Computed values

Q: What does HSE give for Si on Hf's site near the interface of monoclinic HfO2(001) on amorphous SiO2 (interface 1 + 1.3 Å into m-HfO2, 7 oxygen neighbours) (remark: one site in one model; involves a charge at which the stack's own anions bond to each other; this method missed its lab check; includes rebonding)?
A: The total mass-weighted displacement, +2/0 is 12.2 amu^½ Å.

Q: What does r²SCAN give for an excess hydrogen atom in a-W64B20N16 (most stable site in one supercell, with W atoms at 1.83, 1.85 and 1.89 Å) (remark: a learned potential made the glass)?
A: The ω_min of the three H vibrational modes in the frozen-host approximation is 1086 cm-1, the vibrational wavenumber of H in the frozen host (intermediate of three modes) is 1308 cm-1 and the H vibrational frequency (frozen host, highest of three modes) is 1574 cm-1.

Q: What does RPBE on rescaled r2SCAN geometries give for the Cu-Ti pair (Cu on Al's site and Ti on Al's site) in Al [Fm-3m] (108 atoms in the defect-free supercell) (remark: not checked against measurements; may not be converged with the k-mesh; only an order of magnitude, with no vibrational entropy)?
A: The common logarithm of the equilibrium pair formation constant at 100 °C (pairs over the product of unbound solutes, each normalised per host atom, at infinite dilution) is 1.8 and the common logarithm of the equilibrium pair formation constant at 400 °C (pairs over the product of unbound solutes, each normalised per host atom, at infinite dilution) is 1.7.

Task: estimate the HISS result for a Sn_Hf-H_i pair in m-HfO2 (spin state with total moment 1 μB for defect charge -2 and 0 μB for defect charge -3) (remark: one charge is never the lowest (negative U); the pair isn't bound at some charges).
Answer: offset ΔQ of the potential energy curve minima for charge states -2 and -3 3.10 amu^½ Å and peak atomic displacement for the -2/-3 charge-state pair 0.39 angstrom

Task: estimate the HSE result for an N vacancy near the interface of SiO2 on the polar faces of GaN (0.7 Å into the GaN from interface 2, the N face, (000-1), of GaN against SiO2, at a site bonded to 3 Ga + 1 Si) (remark: one site in one model; one charge is only metastable; the defect moves or rebonds away from this site; this method missed its lab check).
Answer: ε(+1/-1) − E_VBM, a-SiO2 4.67 eV and E_CBM(a-SiO2) − ε(+1/-1) 2.80 eV

Q: What does RPBE on r2SCAN geometries give for dissolved Be in ZrB2 [P6/mmm] (chemical-potential range limited by precipitation of the pure elements or by vacancies forming spontaneously, without other compounds as competing phases) (remark: not checked against measurements; may not be converged with the cell's size; this route is in doubt)?
A: The activation energy for interstitial diffusion at equilibrium under Zr-rich conditions, referenced to the most stable site is 7.68 eV and the activation energy for interstitial diffusion at equilibrium under B-rich conditions, referenced to the most stable site is 6.19 eV.

Task: estimate the PBEsol ΔSCF on r2SCAN+rVV10 geometries result for a surface O atom (bonded to 3 Zn, and to Hf of the adsorbate; 1.6 Å below the adsorbate-free surface's top heavy atom) beside the adsorbed product of the step Hf(NMe2)3* → Hf(NMe2)2* + NMe2* (earlier: Hf(NMe2)4 dissociates at its bond to NMe2) on bare amorphous InGaZnO4 substrate (adsorption density 0.86 nm⁻²) (remark: its lab check passed, but had no case like this; one small patch, and a learned potential made the glass; the product may have lower forms).
Answer: O 1s core ionization energy (relative to the vacuum level of the surface with no adsorbate, calibrated using one experimental peak) 536.04 eV and ΔEB(O 1s) relative to the substrate line -0.05 eV

Q: What does RPBE give for P trapped at a vacancy in Co [Fm-3m] (ferromagnetic) (remark: not checked against measurements)?
A: The log₁₀ cv for 50% P trapping at 100 °C (cv in vacancies per host atom) is -47.7, the log₁₀ cv for 50% P trapping at 400 °C (cv in vacancies per host atom) is -26.6 and the log₁₀ cv for 50% P trapping at 800 °C (cv in vacancies per host atom) is -16.8.

Task: estimate the RPBE//r2SCAN+rVV10 result for the removal of one surface atom as SiBr4(g) on initially clean Si(111)-(2×2) adatom–rest-atom surface after adsorption of 7.8 Br atoms per nm² (lateral cell area of 1.53 nm²) (remark: not checked against measurements; a rebuilt layer, which a real surface needn't reach; an upper bound).
Answer: energy of removal at the most favourable site found, using surface ligands where any are needed 2.51 eV

Task: estimate the r2SCAN+rVV10//rev-vdW-DF2 result for H loss from SiH2Cl2* to give SiHCl2* and H* on the Si-terminated (10-12) facet of TaSi2 already carrying 17.7 Ta adatoms per nm² (simulation cell of 1.53 nm² in the surface plane) (remark: the same calculation in rev-vdW-DF2 missed its lab check on clean surfaces' barriers; the surface itself rearranges; an adsorbed state may be short-lived; it may split as it lands; the layer has a lower arrangement that the search missed; the barrier may be far too high, as the path may not begin at the reactant's lowest pose; the saddle is mainly another motion than the bond's breaking; further bonds break past the saddle).
Answer: Ea from the adsorbed reactant 2.78 eV

Q: What does r²SCAN give for an O vacancy in amorphous In-Ga-Zn oxide (In:Ga:Zn = 1:1:2) (32 sampled sites that can trap electrons, Fermi level at the conduction band minimum) (remark: a learned potential made the glass; not checked against measurements)?
A: The fraction of sites with stable charge state 0 is 19 %.

Task: estimate the RPBE result for interfacial Al at coincident Ru(0001)/3C-SiC(111) (Si-terminated) (solute coverage 1 atom per 0.76 nm², 4:3 coincidence cell, 30° rotation, SiC strained 1.4% and 1.4%) (remark: not checked against measurements; an idealized interface, with no sites tried inside the SiC).
Answer: E_seg,min (from a bulk Ru substitutional site, negative if bound) -0.57 eV

Q: What does binary-encounter-Bethe (BEB) theory on G0W0 levels//ωB97X-D3(BJ) give for gaseous LaCp3 (name: tris(cyclopentadienyl)lanthanum) (remark: not checked against measurements)?
A: The Maxwellian electron-impact ionization rate coefficient at Te = 2 eV is 2.4e-15 m³/s, the Maxwellian electron-impact ionization rate coefficient at Te = 3 eV is 1.5e-14 m³/s, the Maxwellian electron-impact ionization rate coefficient at Te = 5 eV is 7.5e-14 m³/s and the Maxwellian electron-impact ionization rate coefficient at Te = 10 eV is 3.4e-13 m³/s.

Q: What does DD-PBE0 on HSE06 geometries give for a Ga_Si-Zr_Si pair in alpha-quartz SiO2 (charge 0, spin 1/2, about C1 symmetry, nucleus: Si with 4 O at 1.60 to 1.62 Å, 4.84 Å from the atom with the most spin) (remark: HSE06, which gave the structure, may spread the hole too far; the isotropic part lacks core polarization)?
A: The ²⁹Si isotropic hf coupling (Axx + Ayy + Azz)/3 is 0.47 MHz and the ²⁹Si anisotropic hyperfine parameter b (with A∥ = a + 2b) is -0.13 MHz.

Task: estimate the LC-ωPBE-D3(BJ)/SMD//B3LYP-D4 result for the aqueous cleavage of the Si-N bond of Si(NH2)2(OH)-NHSiH3 (a cluster model of silicon nitride) by F⁻ (1 further explicit water, etchant at 1 mol/L, associative path) (remark: this method missed its lab check; in ωB97M-V/SMD it lies below a neighboring minimum, so is no barrier from that side; with so few waters the separated reactants lie too high, so the etchant seems too reactive).
Answer: ΔG(isolated reactants → TS3) at 25 °C with Si-N bond breaking and H transfer in TS3 53.4 kJ mol⁻¹

Q: What does r2SCAN+rVV10 give for a one-layer CuGaP2Se6 sheet adopting the CuInP2S6 structure (high-symmetry nonpolar form, relaxed lattice) (remark: not checked against measurements)?
A: The total-energy difference E_tot − E_tot(polar) is 65.67 meV per 10-atom cell.